Compound, Symmetry, Theory, Result
InGaAsBi, "Pmm2, orthorhombic", PBE, Hill shear modulus 19.41 GPa; E_Hill 50.26 GPa
InAl2Sb3, P3m1, PET-OMAD-S (machine-learned potential), Hill shear modulus 25.14 GPa; E_Hill 63.88 GPa; elastic constant C11 84.20 GPa; elastic constant C12 27.92 GPa; elastic constant C13 25.20 GPa; elastic constant C33 92.61 GPa